Calculated properties

When MoCo$_3$Ge$_4$ [R3, rhombohedral] is calculated with PBE, the net magnetic moment is 0.19 μB per atom. When Hf4Mn7Si6 [Im-3m] is calculated with PBE, the net magnetic moment is 0.59 μB per atom. We ran TASK on ilmenite-type CoSnO$_3$ (constrained to the MnSnO$_3$ lattice) and found that its net magnetic moment is 0.00 μB per atom. We ran PBE+U on BaYCo$_4$O$_7$ [Cmc2$_1$, orthorhombic] and found that its net magnetic moment is 0.08 μB per atom. We ran PBE on FeCoB$_2$ [Amm2, orthorhombic] (uniaxial strain ε = -2% along [100]) and found that its net magnetic moment is 0.23 μB per atom. When L11 NiCu is calculated with WC, the net magnetic moment is 0.00 μB per atom. When Co$_5$Ag$_6$Cu [P3m1, trigonal] is calculated with PBE, the net magnetic moment is 0.74 μB per atom. We ran PBEsol on CoIr$_3$Ge$_2$Si$_2$ [P4mm, tetragonal] and found that its net magnetic moment is 0.10 μB per atom. When hexagonal Mn5Si3 [P63/mcm] is calculated with vdW-DF-C09, the net magnetic moment is 0.00 μB per atom. We ran PBE on CoNiAl [Cm, monoclinic] and found that its net magnetic moment is 0.25 μB per atom. We ran LDA on CrVS$_4$ [P$\bar{6}$m2, hexagonal] (+0.75% biaxial strain parallel to (0001)) and found that its net magnetic moment is 0.00 μB per atom. We ran r2SCAN on CsScV$_2$O$_7$ [Pmc2$_1$, orthorhombic] and found that its net magnetic moment is 0.00 μB per atom.